With PBE, we obtain for tin germanide (SnGe₃) in R3m a cell length a of 4.241 angstrom and a c lattice constant of 20.81 angstrom. Calculations on Vac_Mo (q = 0) (next to 3 S and 3 Se) in MoWS₂Se₂ in P3m1 (36-site supercell) with r2SCAN+D3(BJ) (remark: doubtful) yield a total spin magnetic moment of the cell of 0.237 μ_B and a maximum spin magnetic moment on a single atom of 0.122 μ_B. With HSE06@PBE, we obtain for a 2D sheet of gallium sulfide (GaS) in P6̄m2 (layer count 1) an electron affinity χ of 3.5 eV. With HSEsol, we obtain for AlGaNP in Pmn2₁ (remark: doubtful: the step to a band edge, which was taken from another method's bands, may not hold here) a calculated energy band gap of 0.0 eV. Calculations on Vac_Ta (q = 0) in tantalum niobium carbide (TaNbC₂) in P3̄m1 (vs. pure elements, 32 atoms/cell) with PET-MAD-S 1.6 (machine-learned potential) yield a formation energy E_f of 5.4 eV. Calculations on Ga_Si in alpha-hexacelsian (BaAl₂Si₂O₈) (site fraction 1/6) with PBEsol yield a total spin magnetic moment of the cell of 1 μ_B and a maximum spin magnetic moment on a single atom of 0.365 μ_B. Calculations on the (101̄0) face of wurtzite AlP (13.5 Å thin film) with PBEsol yield an electron affinity χ of 3.9 eV. With PBE, we obtain for the (001) face of bcc Fe in Im3̄m (15.6 Å thin film) a total magnetic moment per atom of 2.5 Bohr magnetons per atom. Calculations on a 2D sheet of W₂MoS₃Se₃ in Cm (layer count 1) with GLLB-SC yield a calculated energy band gap of 2.3 eV. Calculations on Vac_Se (q = 0) in pyrite-type CdSe₂ (24-site supercell) with PBEsol yield a greatest distance moved by any host atom of 0.335 angstrom. With PBEsol, we obtain for a (110) film of SrCaPBr (about 9 Å thick (on the ordered crystal's own axes), with Mg for the outermost Ca) a calculated energy band gap of 0.0 eV. Calculations on Vac_Mo (q = 0) (next to 2 S, 2 Se and 2 Te) in Mo₄S₃Se₂Te₃ in Cm (24-site supercell) with HSE06 yield a calculated energy separation between the highest filled and lowest empty states of 0.180 eV.